HSE06@PBE predicts that the AlBN2 (11-20) surface [P3m1] (d_slab = 4.3 Å) has an electron affinity (EA) of 2.6 eV.

r2SCAN+rVV10 gives a neutral O vacancy (next to 2 Ir and 1 W) in IrWO5 [Amm2] (28-atom cell, from the pure elements) (remark: doubtful: it includes the strain energy of another functional's geometry) a defect formation energy of 2.8 eV.